Q: What does LAK on r2SCAN geometries give for a Ga atom (bonded to 4 O; 3.04 Å from the defect) at an O vacancy holding two H (charge 0; as two H on metals; the missing O was bonded to 2 In and 1 Ga; nearest metals Ga at 1.9 Å, In at 2.1 Å, In at 2.2 Å, Ga at 3.6 Å and In at 3.7 Å) in amorphous indium gallium oxide with an atomic In:Ga ratio of 1:1 (remark: such values missed their lab check; a learned potential made the glass; the sign means little, as η is near 1)?
A: The C_Q(⁷¹Ga) is 17.8 MHz.

Q: What does RPBE + transition-state theory with r2SCAN vibrations give for intermetallic Al₈Mo₃ (space group C2/m, no. 12) (off-stoichiometric, +0.2 at.% Al, cell angle beta = 101 deg) (remark: the same calculation in r2SCAN missed its lab check on diffusion in compounds; a lower path may exist)?
A: The activation energy for net-transport (not tracer) diffusion of Al along the a axis at 300 °C is 3.45 eV, the log10 D_Al (cm²/s) at 100 °C, ∥ a, net transport, not tracer is -46.2, the log10 D_Al (cm²/s) at 300 °C, ∥ a, net transport, not tracer is -29.9 and the log10 D_Al (cm²/s) at 400 °C, ∥ a, net transport, not tracer is -25.4.

Task: estimate the DD-PBE0 on HSE06 geometries result for Al on Si's site next to interstitial F in alpha-quartz SiO2 (space group P3221) (charge -1, spin 1/2, about C1 symmetry).
Answer: integrated spin density summed over all Al sites 0.00 electrons, integrated spin density summed over all F sites 0.21 electrons, integrated spin density summed over all O sites 0.81 electrons and integrated spin density summed over all Si sites -0.02 electrons

Q: What does HSE06 on r2SCAN geometries give for an O atom (neighbours Zn at 2.00 Å (which has 4 O), In at 2.04 Å (5 O), Ga at 2.04 Å (5 O), In at 2.33 Å (5 O); 2.92 Å from the defect) at an O vacancy (charge 0; the missing O was bonded to 2 In and 2 Zn; nearest metals Zn at 1.7 Å, In at 1.9 Å, In at 2.1 Å, Zn at 2.6 Å and Zn at 3.2 Å) in non-crystalline InGaZnO₄ formed by cooling at 270 kelvin per picosecond (remark: such values missed their lab check; a learned potential made the glass)?
A: The ¹⁷O QCC (C_Q) is -2.98 MHz and the asymmetry η_Q of the quadrupole coupling tensor is 0.50.

Q: What does r2SCAN + Boltzmann transport with a constant mean free path give for the lanthanum copper silicide LaCuSi (space group P6₃/mmc, no. 194) (cell and coordinates from the r²SCAN meta-GGA) (remark: not checked against measurements)?
A: The transverse orbital magnetoresistance Δρ/ρ at Bλ = 100 T nm (averaged over three axes) is 2.0 %, the transverse orbital magnetoresistance Δρ/ρ at Bλ = 1000 T nm (averaged over three axes) is 59 %, the longitudinal orbital magnetoresistance Δρ/ρ at Bℓ = 100 T nm, averaged over three axes is 0.27 % and the longitudinal orbital magnetoresistance Δρ/ρ at Bℓ = 1000 T nm, averaged over three axes is 4.5 %.

Task: estimate the optB88-vdW//rev-vdW-DF2 result for SiHI₂(ads) → SiI₂(ads) + H(ads) on Si-terminated tetragonal MoSi₂(112) (remark: not checked against measurements; a pose with a barely broken bond is lower).
Answer: ΔE_r (each adsorbed species calculated separately) -0.26 eV

Q: What does r2SCAN+rVV10//rev-vdW-DF2 give for the reaction Ru(CH2C(CH)CH2)(cymene)* → Ru(cymene)* + CH2C(CH)CH2* on Ru(0001) (cymene: p-cymene) (remark: this method puts whole depositions too far uphill)?
A: The ΔE_r (each adsorbed species calculated separately) is 0.03 eV.

Task: estimate the collision-limit rate theory on PW6B95-D3(BJ)//ωB97X-D3(BJ) result for the exchange reaction NbBr₅(g) + AlCl₃(g) → NbBr₄Cl(g) + AlBrCl₂(g) (remark: not checked against measurements; no saddle was found, and the real rate may be far lower).
Answer: log10 of an upper bound on the high-pressure-limit rate coefficient in cm³ molecule⁻¹ s⁻¹ at 100 °C -9.8, log10 of an upper bound on the high-pressure-limit rate coefficient in cm³ molecule⁻¹ s⁻¹ at 200 °C -9.7, log10 of an upper bound on the high-pressure-limit rate coefficient in cm³ molecule⁻¹ s⁻¹ at 300 °C -9.7 and log10 of an upper bound on the high-pressure-limit rate coefficient in cm³ molecule⁻¹ s⁻¹ at 400 °C -9.6

Q: What does B2GP-PLYP-D3(BJ)//ωB97X-D3(BJ) give for the gas-phase ion-pair formation e⁻ + MgCl(NCO) → Mg(NCO)⁺ + Cl⁻ + e⁻ (remark: not checked against measurements)?
A: The thermochemical threshold E_th(0 K) is 8.99 eV.

Q: What does PBE0-D3(BJ)//ωB97X-D3(BJ) give for gaseous LaHCl2 (name: dichlorohydridolanthanum) (remark: not checked against measurements)?
A: The IP_vert is 9.34 eV, the adiabatic ionization potential is 8.59 eV, the EA_v is 1.21 eV, the adiabatic electron affinity EA_ad is 1.26 eV and the anion vertical electron detachment energy (VEDE) is 1.40 eV.

Task: estimate the r2SCAN+rVV10 result for a PbTiO₃(001) thin-film capacitor (polar tetragonal P4mm phase) with TiN(001) electrodes at zero bias (short circuit) (17 cation planes thick, ending in PbO, rock-salt TiN strained to fit the film, abrupt single-domain model, planes counted from the interface that the polarization points away from) (remark: not checked against measurements; the electrode is strained by up to 8.1%).
Answer: cation–anion polar displacement along the film normal in cation plane 1 0.63 Å, cation–anion polar displacement along the film normal in cation plane 2 0.39 Å, cation–anion polar displacement along the film normal in cation plane 3 0.53 Å, cation–anion polar displacement along the film normal in cation plane 4 0.36 Å, cation–anion polar displacement along the film normal in cation plane 5 0.49 Å and cation–anion polar displacement along the film normal in cation plane 6 0.35 Å

Task: estimate the ωB97M(2)//PBE0-D3(BJ) result for the gas-phase reaction [InH2(OEt)]2 → 2 InH2(OEt) (remark: not checked against measurements).
Answer: ΔH_298K of dissociation 214.0 kJ mol⁻¹

Q: What does rev-vdW-DF2 give for CH₃O adsorbed on ethylbenzene-precovered Mo(110) (1.7 PhEt/nm²) (1.75 nm² cell, PhEt: ethylbenzene) (remark: this method missed its lab check on clean surfaces; the search may have missed a lower arrangement of the layer)?
A: The formation energy referenced to gas-phase CH₄, H₂O and H₂ is -0.32 eV.

Task: estimate the PBE0-D3(BJ) result for the gas-phase reaction Rh(hfac)(cod) + H2 → RhH(cod) + Hhfac (cod: 1,5-cyclooctadiene, hfac: hexafluoroacetylacetonato) (remark: not checked against measurements; the saddle lies below the separated products; oxidative addition wasn't searched).
Answer: one-step activation enthalpy at 298 K relative to the separated reactants 94.2 kJ mol⁻¹ and Eyring activation entropy of one step at 298 K and 1 bar, with separated reactants as reference -105 J/(mol K)

Task: estimate the dielectric-dependent range-separated hybrid r2SCAN result for Ge on In's site beside a vacancy of Se in free-standing monolayer InSe.
Answer: thermodynamically stable charge state with the Fermi level at mid-gap 0.00 e, largest stable q (signed) 1 e and lower limit of the stable charge-state range -1 e

Task: estimate the r2SCAN+rVV10 on rescaled rev-vdW-DF2 geometries result for one Ag atom in Ir(100) (substitutional site, top surface layer) (remark: the same calculation in rev-vdW-DF2 missed its lab check on pure metals; the real surface reconstructs, unlike this one).
Answer: substitutional formation energy E_form (Ag supplied by solid silver, Ir removed to solid iridium) -0.17 eV and E_seg (vs. equivalent site 3.8 Å deep, negative when this site is preferred) -1.59 eV

Task: estimate the one-shot HSE06 on r2SCAN+rVV10 orbitals and geometries result for a free-standing (001) film of 8 cation layers cut from monoclinic (P21/c) ZrO2 (in-plane lattice relaxed, with areas as cut, bare) (remark: not checked against measurements; the k-mesh can miss a band edge).
Answer: average ionization potential of the two surfaces 8.48 eV, E_ea averaged over the two sides 3.05 eV and computed bandgap (counting any surface states) 5.43 eV

Q: What does harmonic transition-state theory on r2SCAN+rVV10//rev-vdW-DF2 give for SiCl₃* + SiCl₂* formation from SiCl₂SiCl₃* on the (210) plane of TiSi with a terminating Si layer (unit cell edges b < c < a) (remark: the same calculation in rev-vdW-DF2 missed its lab check on barriers; an earlier saddle may be higher)?
A: The log10 of the rate constant of the forward reaction in s⁻¹ at 200 °C is 5.8, the log10 of the rate constant of the forward reaction in s⁻¹ at 300 °C is 6.9, the log10 of the rate constant of the forward reaction in s⁻¹ at 400 °C is 7.7 and the log10 of the backward rate constant in site⁻¹ s⁻¹ at 300 °C and unit coverages is 3.1.

Q: What does DFT (r2SCAN) give for near-interface oxygen vacancy in a-HfO₂/a-InGa₃Zn₂O₈ (depth in a-HfO₂ = 0.2 Å, relative to interface 1) (remark: one site in one model; shallow levels aren't counted; includes a wider rearrangement of the stack; a lower structure may be missing)?
A: The equilibrium charge state over the entire bandgap of amorphous InGa₃Zn₂O₈ is 2 e.

Q: What does DFT (r2SCAN) give for an In atom (with a share of the trapped electrons; neighbours O at 2.09, 2.10, 2.17 and 2.62 Å; nearest metal In at 2.73 Å; 3.89 Å from the defect) at an O vacancy holding one H (charge -1; as H on metal; the missing O was bonded to 1 Ga and 3 Zn; nearest metals Zn at 1.7 Å, Zn at 1.8 Å, Zn at 2.3 Å, Ga at 2.8 Å and In at 3.5 Å) in amorphous phase of In-Ga-Zn-O with 1:2:1 cation stoichiometry (remark: not checked against measurements; a learned potential made the glass; metals trap two of the electrons, and in HSE06 such forms are almost never as stable as charge +1; without the cell's charged background, about 0.2 eV higher per unit of positive charge; with the core hole its sign may differ)?
A: The initial-state indium 1s core-electron binding energy minus its mean value in the film without defects is 0.11 eV and the initial-state ΔBE(In 1s) vs. the same atom without the defect is 0.00 eV.

Task: estimate the DFT (r2SCAN) result for a free-standing 0.78 nm diameter [110] nanowire of NbP (space group I41md) (14 atoms per repeat, as Nb7P7) (remark: magnetic here, unlike the bulk, perhaps spuriously).
Answer: electronic density of states at the Fermi energy, N(E_F) 0.402 states/(eV atom)

Q: What does DFT (r2SCAN) give for Sc-doped wurtzite AlN with Sc on 25% of cation sites, confined to alternate (0001) planes (relaxed lattice, Al₃₆Sc₁₂N₄₈ simulation cell)?
A: The c-axis longitudinal acoustic velocity with piezoelectric stiffening is 9.57 km/s.

Task: estimate the r2SCAN+rVV10 result for anatase TiO2 with 4 Hf for Ti in 8 formula units (one quasi-random cell, stress-free, space group P21) (remark: not checked against measurements).
Answer: smallest lattice constant 3.883 Å, length of the second-longest cell vector 3.883 Å, longest lattice parameter 10.043 Å, volume per formula unit 37.85 Å^3 and maximum atomic displacement from ideal positions 0.16 Å

Q: What does B2GP-PLYP-D3(BJ)//ωB97X-D3(BJ) give for the gas-phase ion-pair formation e⁻ + AlCl2(hfac) → AlCl(hfac)⁺ + Cl⁻ + e⁻ (hfac: hexafluoroacetylacetonato) (remark: not checked against measurements)?
A: The thermochemical threshold E_th(0 K) is 8.29 eV.

Task: estimate the CCSD(T)//ωB97X-D3(BJ) result for the vapor-phase elimination of atomic Cl from TiCl₃Br to give TiCl₂Br (remark: not checked against measurements; some of this molecule's thresholds have a large triples correction).
Answer: 0 K bond dissociation energy 3.98 eV

Task: estimate the HSE06 on r2SCAN geometries result for slip by 1/3[1̄21̄0] on the (101̄0) plane in beryllium monoxide (BeO) (space group P6₃mc, no. 186) (d = 1.55 Å between the atomic planes on either side of the cut) (remark: not checked against measurements).
Answer: γ_usf with in-plane atomic positions held fixed and relaxation along the plane normal 2704 mJ/m²

Q: What does DFT (PBEsol) give for the band of the rock of SiH3 bonded to Sn (2 modes per cell) at the reacting site after the step SiH4(g) → SiH3* + H* (at the two atoms of one dimer (bare Si and bare Sn)) on Si(001)-2×1 surface without adsorbates (computational cell 2.4 nm² in area) (remark: not checked against measurements; the product may have lower forms; rough, from few k-points)?
A: The IR band intensity per simulation cell (sum over both field directions parallel to the surface) is 62 km/mol.

Q: What does ωB97X-D3(BJ) give for the gas-phase reaction Si(CH3)3(OCH3) + cyclo[OSiH2OSiH2OSiH2] → Si(CH3)3(OSiH2OSiH2OSiH2OCH3) (second reactant: a molecular model of a siloxane ring of three Si; surface modeled: silica)?
A: The Hirshfeld charge on the less positive Si at the reaction site in the product is 0.45 e and the Hirshfeld charge on the more positive Si at the reaction site in the product is 0.47 e.

Task: estimate the harmonic transition-state theory on optB88-vdW//rev-vdW-DF2 result for the reaction Al(hfac)(CH3)2* → Al(CH3)2* + hfac* on Rh(111) (hfac: hexafluoroacetylacetonate) (remark: the same calculation in rev-vdW-DF2 missed its lab check on barriers; a bond is so stretched that an adsorbate may be little more than its pieces; DFT didn't follow the whole path).
Answer: log10 of the rate constant of the forward reaction in s⁻¹ at 200 °C 2.7, log10 of the rate constant of the forward reaction in s⁻¹ at 300 °C 4.7 and log10 of the rate constant of the forward reaction in s⁻¹ at 400 °C 6.1

Q: What does a collision-limit estimate on ωB97M(2)//PBE0-D3(BJ) give for the gas-phase reaction SnF4(thf) → SnF4 + THF (thf: tetrahydrofuran) (remark: not checked against measurements)?
A: The log10 of an upper bound on the high-pressure rate constant in s⁻¹ at 200 °C is 6.7, the log10 of an upper bound on the high-pressure rate constant in s⁻¹ at 300 °C is 8.7 and the log10 of an upper bound on the high-pressure rate constant in s⁻¹ at 400 °C is 10.0.

Q: What does rev-vdW-DF2 give for the reaction HMe-amd* → Me-amd* + H* on Al/Co-terminated CoAl(110) (HMe-amd: N,N'-dimethylacetamidine, Me-amd: N,N'-dimethylacetamidinate) (remark: this method missed its lab check)?
A: The E_a from the adsorbed reactant is 0.72 eV and the TS energy vs. gas-phase reactant is -1.14 eV.

Q: What does r2SCAN + T-matrix and Boltzmann transport give for La on B's site in zinc-blende BP (space group F-43m) (neutral, La relaxed off the site, 1e20 defects/cm³) (remark: this method missed its lab check; rough, as an atom is too loosely held to be harmonic)?
A: The mean phonon relaxation rate due to defect scattering at 1.5 THz is 12 ns⁻¹, the mean phonon relaxation rate due to defect scattering at 2 THz is 49 ns⁻¹, the mean phonon relaxation rate due to defect scattering at 3 THz is 330 ns⁻¹, the mean phonon relaxation rate due to defect scattering at 4 THz is 34 ns⁻¹, the mean phonon relaxation rate due to defect scattering at 6 THz is 110 ns⁻¹ and the mean phonon relaxation rate due to defect scattering at 8 THz is 160 ns⁻¹.